formula, symmetry, case, functional, remark, harmonic average of the effective mass of holes over crystal directions [mₑ]
ordered CuIn0.75Ga0.25O2, P2/m, at 12 GPa, r²SCAN+D3(BJ), doubtful, 2.796